## Ge3HfO8 (Immm), +1.5% uniaxial strain parallel to [010]
GGA-PBE results
volume: 10.8 A^3/atom

## Cs3FeF5 (P4/mbm)
PBE+U results
net spin moment: 0.44 Bohr magnetons per atom

## zincblende copper(I) chloride
GW (G0W0@PBE) results
computed band gap E_g: 1.60 eV
lab value: band gap 3.4 eV (direct)

## TaSiC2 (P63mc)
PET-OMAD-S (machine-learned potential) results
volume: 12.2 A^3/atom